germanium vacancy close to the interface between SiO2 and Si0.5Ge0.5(001) strained to the Si lattice constant, Si0.5Ge0.5 side of interface 2, d = 9.0 Å, NN = 2 Ge + 2 Si by hybrid DFT (HSE06) (remark: one site in one model; a nearby site is lower; a lower state of another sort isn't counted; not converged with the cell's size; this method missed its lab check) → ε(0/-1) − E_VBM, Si0.5Ge0.5 0.19 eV, thermodynamic transition level (0/-1), energy below the conduction band edge of Si0.5Ge0.5 0.55 eV, Fermi level above the amorphous SiO2 VBM at which charge states 0 and -1 have equal formation energy 4.89 eV, separation between the amorphous SiO2 conduction-band edge and the 0/-1 trap level, E_C − E_t 2.58 eV, ε(-1/-2) − E_VBM, Si0.5Ge0.5 0.41 eV, thermodynamic transition level (-1/-2), energy below the conduction band edge of Si0.5Ge0.5 0.33 eV